We ran HSE06 + transition-state theory with r2SCAN prefactors on hydrogen interstitial defect in a-In-Sn-O, In/Sn = 9/1 (remark: a learned potential made the glass; the activation energy is too high, to judge by measurements on In-Ga-Zn oxides) and found that its standard deviation over samples of the activation energy of the defect's diffusivity (charge +1, 100 to 400 °C) is 0.18 eV.
We ran r2SCAN molecular dynamics on the recoil ejection of As from the surface of clean GaAs(110) surface after addition of 3.0 Cl/nm² (kick along the outward normal to the As atom, which has 2 As-Ga and 1 As-As bonds to the surface and lies 0.50 Å below the highest atom, 1.35 nm² cell at 0 K, one trajectory after a recoil of 6.337 eV) and found that its gain in potential energy (at 14.42 fs) is 1.00 eV, its gain in potential energy (at 27.38 fs) is 2.50 eV, its gain in potential energy (at 47.23 fs) is 4.09 eV, its gain in potential energy (at 73.39 fs) is 4.79 eV, its gain in potential energy (at 104.65 fs) is 4.73 eV and its gain in potential energy (at 140.37 fs) is 4.45 eV.
We ran PW6B95-D3(BJ)//ωB97X-D3(BJ) on the product complex for the gas-phase ligand-exchange reaction InF3 + TiCl4 → InClF2 + TiCl3F (singlet spin state) (remark: not checked against measurements) and found that its enthalpy at 298 K relative to the separated reactants is -207.8 kJ/mol.
When the aqueous Cd–Te cleavage intermediate of Cd(OH)(H2O)2-TeH (cluster model for CdTe) with H3PO4 as the attacking reagent (3 further explicit waters, etchant at 1 mol/L, a path on which the metal first binds the new group; at this point: with the bond whole and a new group other than water on the metal) is calculated with B3LYP-D4/C-PCM, the Cd-Te distance (bond to the leaving group) is 2.711 Å.
We ran LAK with a full core hole on r2SCAN geometries on an O atom (neighbours Ga at 1.83 Å (which has 4 O), Ga at 1.89 Å (6 O), Ga at 2.07 Å (5 O)) in glassy Ga2O3 (quenched, defect-free, sample ID 7, 1 eV broadening applied, energy calibrant: measured ZnO peak) (remark: such values missed their lab check; a learned potential made the glass) and found that its onset of the O K-edge absorption (where the cross-section reaches 0.25 Mb) is 532.20 eV, its centroid of the O K-edge absorption (over 528 to 548 eV) is 538.93 eV, its peak energy of the O K-edge absorption (1st of 3 peaks) is 534.1 eV, its peak energy of the O K-edge absorption (2nd of 3 peaks) is 539.5 eV and its peak energy of the O K-edge absorption (3rd of 3 peaks) is 546.4 eV.
We ran DFT (r2SCAN) on an O atom (bonded to 2 In and 2 Zn; 2.58 Å from the defect) at an O vacancy with one H 4.8 Å away (charge -1; as H on metal; the missing O was bonded to 1 In and 2 Zn; the metals nearest to the vacant site are In at 1.4 Å, Zn at 2.0 Å, Zn at 2.5 Å, Zn at 3.1 Å and Zn at 3.3 Å) in amorphous In-Ga-Zn oxide (In:Ga:Zn = 1:1:2) (remark: such values missed their lab check; a learned potential made the glass; metals trap two of the electrons, and in HSE06 such forms are almost never as stable as charge +1) and found that its quadrupole coupling C_Q of ¹⁷O is 2.00 MHz and its field-gradient asymmetry η is 0.82.
We ran harmonic transition-state theory on RPBE//rev-vdW-DF2 on the splitting of surface-bound Si2H6 into adsorbed SiH3SiH2 and one hydrogen adatom on the silicon-terminated (10-12) face of NbSi2 precovered with 16.3 fluorine atoms per square nanometer (slab cell with a surface area of 1.53 nm²) (remark: the surface itself rearranges; it may split as it lands; the layer has a lower arrangement that the search missed; the layer rearranges into a higher form than its reference, and a lower one may exist; may include a further rebuilding of the surface; the reactant is unbound in this method, so this means little) and found that its log10 of the forward rate constant in s⁻¹ (200 °C) is -7.7, its log10 of the forward rate constant in s⁻¹ (300 °C) is -4.4 and its log10 of the forward rate constant in s⁻¹ (400 °C) is -2.0.
When the gas-phase insertion WH2Cp2 + SiHCl → WH(SiH2Cl)Cp2 is calculated with transition-state theory with Eckart tunneling on ωB97M-V//ωB97X-D3(BJ) (remark: this method missed its lab check on rates; overstated, as the saddle lies below the reactants; may be far slower at low pressure), the log10 of the reaction probability per collision (100 °C, high-pressure limit) is -3.1, the log10 of the reaction probability per collision (200 °C, high-pressure limit) is -3.6, the log10 of the reaction probability per collision (300 °C, high-pressure limit) is -3.9 and the log10 of the reaction probability per collision (400 °C, high-pressure limit) is -4.1.
We ran ωB97M-V/SMD//B3LYP-D4 on aqueous-phase oxidation by H2SO5 of the Si-H bond in silicon modeled as a Si(SiH3)2(OH)-H cluster (stepwise oxidation by 1 molar preassociated etchant with 3 added explicit waters) (remark: this method missed its lab check; the change with temperature is unreliable) and found that its Gibbs energy barrier at 80 °C (largest rise from the reactants or any minimum reached first) is 129.4 kJ/mol, its log10 of the Eyring rate per bond in s⁻¹ (80 °C, 1 mol/L of preassociated etchant) is -6.3, its Gibbs energy barrier at 130 °C (largest rise from the reactants or any minimum reached first) is 138.5 kJ/mol and its log10 of the Eyring rate per bond in s⁻¹ (130 °C, 1 mol/L of preassociated etchant) is -5.0.
When a free-standing (001) film of 6 cation layers cut from monoclinic (P21/c) HfO2 (2×1 cell, bare, doped with 2 N for O and 1 O vacancy per 53 Å² cell, dopants in the second cation layer) is calculated with r2SCAN+rVV10 (remark: not checked against measurements), the mean change on doping in the bond vectors of cation layer 1 (counted from the face near the dopants) is 0.12 Å, the mean change on doping in the bond vectors of cation layer 2 (counted from the face near the dopants) is 0.33 Å, the mean change on doping in the bond vectors of cation layer 3 (counted from the face near the dopants) is 0.20 Å, the mean change on doping in the bond vectors of cation layer 4 (counted from the face near the dopants) is 0.04 Å, the mean change on doping in the bond vectors of cation layer 5 (counted from the face near the dopants) is 0.02 Å and the mean change on doping in the bond vectors of cation layer 6 (counted from the face near the dopants) is 0.01 Å.
We ran PBEsol on HSE06 geometries on Mg_Zr-Hf_Zr in monoclinic zirconium oxide in P2_1/c (charge -1, spin 1/2, about C1 symmetry, nucleus: O with 1 Mg at 2.18 Å, 1 Zr at 2.20 Å and 1 Hf at 2.23 Å, with the most spin) (remark: this charge is never the stable one) and found that its isotropic ¹⁷O hyperfine coupling a is -21.6 MHz, its axial ¹⁷O hyperfine coupling b (A∥ = a + 2b) is -89.8 MHz, its quadrupole coupling eQVzz/h of ¹⁷O is -9.95 MHz and its net spin on the atom (in its Voronoi cell) is 0.621 electrons.
When Cu_Y in cubic yttrium(III) oxide in Ia-3 (charge -1, spin 1/2, on the Y site with 6 O at a mean 2.28 Å, about C1 symmetry, nucleus: Y with 6 O at 2.24 to 2.32 Å, 3.29 Å from the atom with the most spin) is calculated with DD-PBE0 on HSE06 geometries, the net spin on the atom (in its Voronoi cell) is -0.001 electrons.